Calculated properties

Calculations on Hf2TiTe6 [P-31m] with r2SCAN+rVV10 (remark: doubtful: it includes the strain energy of another functional's geometry) yield an energy of mixing ΔE_mix (reference states: TiTe2 and HfTe2, both in space group P-3m1) of 9.336 meV atom⁻¹.